Computed values

According to r²SCAN ΔSCF on r²SCAN+rVV10 geometries, an O atom (in CH3O3S; bonded to S; one of 2 alike) of reacted MeSO3H (split into CH3O3S (on Si) and H (on O)) on dried amorphous SiO2, with strained, exposed Si and 1.4 free OH per nm² (coverage 0.69 per nm²) (remark: not checked against measurements; one small patch, and a learned potential made the glass; the surface is metastable, as it has a lower form; other products may be lower) has an O 1s binding energy shift relative to O bonded to S in gas-phase methanesulfonic acid of -0.13 eV.
At the PBEsol ΔSCF on HSE06 geometries level, an O atom (bonded to 1 Si at 1.60 Å and 1 Al at 1.68 Å with an angle of 121°; bonded to the added Al; 4.3 Å into the amorphous SiO2 from the interface) at a Si dangling bond (backed by three O) with Al in place of the Si (charge 0; 3.2 Å into the amorphous SiO2 from the interface) in a stack of SiO<sub>2</sub>/Si(001) (remark: atoms' shifts narrowly missed their lab check; one small model of the interface) shows an O 1s core-level shift relative to the same atom in the defect-free structure of -0.43 eV, an O 1s initial-state shift referenced to the same atom without the defect of -0.37 eV and a final-state (screening) contribution to the O 1s binding energy shift relative to the same atom in the defect-free structure of -0.06 eV.
At the HSE06 ΔSCF on r²SCAN geometries level, an O atom (neighbours Zn at 1.92 Å (which has 4 O), Zn at 1.92 Å (3 O), Zn at 1.99 Å (4 O), Zn at 2.08 Å (4 O)) in non-crystalline Ga-Zn oxide of metal composition Ga:Zn = 1:5 (pristine structure from quench run 5) (remark: not checked against measurements; a learned potential made the glass) shows a ΔE<sub>B</sub>(O 1s) with respect to the pristine-film O average of -0.51 eV.
According to r²SCAN ΔSCF, an oxygen–hafnium divacancy in HfSiO<sub>4</sub> (hafnium(IV) silicate) (I4<sub>1</sub>/amd) (charge 0, atom: O with 1 O at 1.49 Å and 1 Si at 1.70 Å, 1.9 Å from the defect) (remark: such values missed their lab check; less sure, as charge may have moved towards the hole) has an O 1s core-level binding energy shift from the defect-free crystal of 1.77 eV and a core-hole screening component of the oxygen 1s XPS chemical shift vs. the defect-free crystal of -0.24 eV.
At the r²SCAN ΔSCF on r²SCAN+rVV10 geometries level, an O atom (bonded to C, and to Zr of the surface) of intact adsorbed CoCp(CO)2 on OH-terminated m-ZrO<sub>2</sub>(-111) (4.5 bridging OH nm⁻²) (adsorbed at a surface density of 0.75 × 10¹⁴ per cm²) (remark: not checked against measurements; less sure, as electrons probably drifted into a level that the hole pulls down) shows a core-level O 1s binding-energy shift (relative to O bonded to C in gaseous CoCp(CO)2) of -0.35 eV and a final-state (screening) part of the O 1s shift (relative to O bonded to C in gaseous CoCp(CO)2) of -1.14 eV.
According to HSE06 ΔSCF, an O atom (bonded to 1 H at 0.96 Å, 1 Ga at 2.07 Å, 1 In at 2.21 Å and 1 Zn at 2.29 Å; bonded to the added H; 0.9 Å into the amorphous InGaZnO4 from the interface) at an O vacancy with added H (charge +3; 0.4 Å into the amorphous InGaZnO4 from the interface) in a stack of amorphous Al2O3 on amorphous InGaZnO4 (remark: atoms' shifts narrowly missed their lab check; one small model of the interface; includes a wider rearrangement of the stack; an unsure alignment; atoms move off their sites; the passivant doesn't stay bonded at the defect) has an O 1s core-level shift relative to the same atom in the defect-free structure of 2.67 eV.
At the r²SCAN ΔSCF level, a Zn dopant on a Ga site paired with a Sn dopant on a Ga site in monoclinic gallium sesquioxide (charge 0, on the Ga site with 6 O at 1.94 to 2.07 Å, atom: O with 1 Ga at 1.83 Å, 1 Sn at 1.99 Å and 1 Zn at 2.06 Å, 2.0 Å from the defect) (remark: such values missed their lab check) shows an O 1s BE shift referenced to the same crystallographic site in the pristine host of -0.04 eV, an O 1s binding energy minus its site-averaged value in the defect-free lattice of -0.26 eV, an initial-state contribution to the O 1s core-level shift relative to the same site in the perfect crystal of 0.03 eV and a screening contribution to the O 1s binding-energy shift with respect to the corresponding site in the pristine crystal of -0.07 eV.
According to PBEsol ΔSCF on HSE06 geometries, an O atom (bonded to 1 Ga at 1.80 Å and 2 Zn at 1.91 to 2.00 Å; 0.8 Å from the defect's centre; 2.6 Å into the amorphous InGaZn4O7 from the interface) at an O vacancy (charge +2; 2.0 Å into the amorphous InGaZn4O7 from the interface) in a stack of amorphous HfO2 on amorphous InGaZn4O7 (remark: atoms' shifts narrowly missed their lab check; one small model of the interface; includes a wider rearrangement of the stack; atoms move off their sites) has an O 1s CLS vs. mean BE inside defect-free a-InGaZn<sub>4</sub>O<sub>7</sub> of 0.61 eV, an O 1s ΔBE (initial-state part, ref. mean BE inside a-InGaZn<sub>4</sub>O<sub>7</sub> without the defect) of 0.35 eV and a final-state shift ΔE<sub>FS</sub>(O 1s) vs. the mean line inside a-InGaZn<sub>4</sub>O<sub>7</sub> without the defect of 0.26 eV.